Calculated properties

H-covered Si(001)-2×1, strained by −3.0% in its plane, reaction Ge2H6(g) + H* → GeH3* + GeH4(g) (exchange with a surface group; the two bonds swap partners) at a surface Si atom, 2.22 nm² cell / r2SCAN+rVV10 / d(Ge–Si) at the TS (bond formed) 3.12 Å / d(Ge–H) at the TS (bond formed) 1.80 Å / transition-state interatomic distance of the Ge–Ge bond broken in the reaction 2.91 Å / transition-state interatomic distance of the Si–H bond broken in the reaction 2.35 Å / lower bound on the TS imaginary frequency 831 cm⁻¹